Simulation summary

formula & case & method & ionisation energy [eV] \\
\hline
(110) diamond cubic Si surface & 9.6 Å film, hydrogen-capped & SCAN & 4.90 \\